Computed values

formula & symmetry & functional & result \\
\hline
MnPt3Ga & C2/c & r²SCAN & nearest neighbours (Pt–Ga) 2.60 Å; nearest neighbours (Mn–Pt) 2.62 Å \\
SrAl2Se2S2 & Cccm & r2SCAN with spin–orbit coupling & r2SCAN gap with the coupling 3.93 eV \\
BaIr2BP & I4mm & r²SCAN & unscreened plasma energy of free electrons 2.75 eV; least unscreened plasma energy over polarisations 2.66 eV; lowest plasmon 16.58 eV; sunlight absorbed by an opaque piece 57 %; daylight through a 10 nm film 40 %; width of hyperbolic range 0.00 eV \\
Ba2CaAl2As4 & C2/m & r2SCAN+rVV10 & shear modulus 29.1 GPa; Young's modulus 72.6 GPa; Poisson ratio 0.25; density 4.62 g/cm³; hydrostatic bulk modulus 47.1 GPa; universal anisotropy index 0.25 \\
Zr4O & R-3 & r²SCAN & states at the Fermi level 0.34 per eV per atom \\
Hf3O3N2 & Cm & r²SCAN & electron density of states mass 2.5 m_e; effective density of conduction states at 300 K 9.7e+19 per cm³; distance to the next conduction band 0.16 eV; hole mass 1.7 m_e; hole density of states mass 5.5 m_e; effective density of valence states at 300 K 3.2e+20 per cm³ \\
C5H6N2O4 & C2/c & r2SCAN+rVV10 shifted to the HSE06 gap & onset of direct absorption at 1 per μm 4.87 eV; calculated onset above band gap 0.02 eV; onset of direct absorption at 10 per μm 5.03 eV; direct absorption at 589 nm 0.00 per μm; efficiency of an ideal solar cell 0.5 μm thick by direct absorption 0.0 % \\
ordered Mg0.5Zn0.5Br2 & C2/m & r2SCAN+rVV10 & quadrupole coupling size (Zn) 0.744 MHz; highest NQR line (Zn) 0.223 MHz \\